According to a mean-field microkinetic model on rev-vdW-DF2 (worse than guessing on published processes), the three-step Ir(MeCp)(COD)/CH3CH2I/H2 process for thermal ALD of Ir on Ir(111) (doses: 10 Pa for 2 s then 100 Pa for 10 s then 100 Pa for 10 s, with 5 s purges, cod: 1,5-cyclooctadiene) (remark: this model missed its lab check; the model has no sink for the precursor's carbon, so any that stays limits growth; no growth of Ir; that may be false, as this functional puts deposition too far uphill) has a net Ir GPC at 100 °C of 0.00 atoms/nm².